the gas-phase reaction [TaBr5]2 → 2 TaBr5 was studied in a collision-limit estimate on ωB97M(2)//PBE0-D3(BJ) (remark: not checked against measurements), where its upper bound on log10(k∞/s⁻¹) at 200 °C equals 11.4 and its upper bound on log10(k∞/s⁻¹) at 300 °C equals 12.9. Within a collision-limit estimate on r2SCAN-D4//PBE0-D3(BJ), the gas-phase reaction SnMe3(OMe) → SnMe2(OMe) + Me (remark: not checked against measurements) is found to have an upper bound on log10(k∞/s⁻¹) at 200 °C of -9.9, an upper bound on log10(k∞/s⁻¹) at 300 °C of -4.9 and an upper bound on log10(k∞/s⁻¹) at 400 °C of -1.4. the gas-phase reaction SeCl(NHMe) → SeCl + NHMe was studied in a collision-limit estimate on r2SCAN-D4//PBE0-D3(BJ) (remark: not checked against measurements), where its upper bound on log10(k∞/s⁻¹) at 200 °C equals -7.7, its upper bound on log10(k∞/s⁻¹) at 300 °C equals -3.2 and its upper bound on log10(k∞/s⁻¹) at 400 °C equals -0.1. Within a collision-limit estimate on ωB97M-V//PBE0-D3(BJ), the gas-phase reaction [Ca(NMe2)2]2 → 2 Ca(NMe2)2 (remark: not checked against measurements) is found to have an upper bound on log10(k∞/s⁻¹) at 200 °C of -10.6, an upper bound on log10(k∞/s⁻¹) at 300 °C of -5.4 and an upper bound on log10(k∞/s⁻¹) at 400 °C of -1.8. the gas-phase reaction GeCl3(NC4H8) → GeCl3 + NC4H8 (NC4H8: pyrrolidino) was studied in a collision-limit estimate on ωB97M(2)//PBE0-D3(BJ) (remark: not checked against measurements), where its upper bound on log10(k∞/s⁻¹) at 200 °C equals -14.5, its upper bound on log10(k∞/s⁻¹) at 300 °C equals -8.5 and its upper bound on log10(k∞/s⁻¹) at 400 °C equals -4.2. the gas-phase reaction CdF → Cd + F was studied in a collision-limit estimate on PBE0-D3(BJ) (remark: not checked against measurements), where its upper bound on log10(k∞/s⁻¹) at 200 °C equals -13.0, its upper bound on log10(k∞/s⁻¹) at 300 °C equals -8.2 and its upper bound on log10(k∞/s⁻¹) at 400 °C equals -4.8. Within a collision-limit estimate on r2SCAN-D4//PBE0-D3(BJ), the gas-phase reaction HfCl3(StBu) → HfCl3 + StBu (remark: not checked against measurements) is found to have an upper bound on log10(k∞/s⁻¹) at 200 °C of -22.0, an upper bound on log10(k∞/s⁻¹) at 300 °C of -14.8 and an upper bound on log10(k∞/s⁻¹) at 400 °C of -9.7. Within a collision-limit estimate on ωB97M(2)//PBE0-D3(BJ), the gas-phase reaction InMe2(NHEt) → InMe2 + NHEt (remark: not checked against measurements) is found to have an upper bound on log10(k∞/s⁻¹) at 200 °C of -13.7, an upper bound on log10(k∞/s⁻¹) at 300 °C of -8.0 and an upper bound on log10(k∞/s⁻¹) at 400 °C of -3.9.